Q: What does r2SCAN+rVV10 give for monoclinic GaGe14VO32 (Cm, #8)?
A: The compression modulus is 245 GPa.

Task: estimate the r2SCAN result for NdCdPO (R-3m).
Answer: density 6.40 g/cm³ and E_compound − E_competing phases -14 meV per atom

Q: What does our DFT code (PBEsol) give for Si: silicon with 2 Cu and 1 Si added, structure 92649c?
A: The energy relative to the initial configuration is 0.00 eV.

Task: estimate the VASP (PBEsol) with Borisov's relation result for Ag(0.8% Sc) with Σ5(310) grain boundaries and 25 nm grain size.
Answer: activation energy QGB for silver self-diffusion at the as-annealed coverage 0.659 eV, solute remaining in the grains 0.301 at% and ΔE_seg -0.546 eV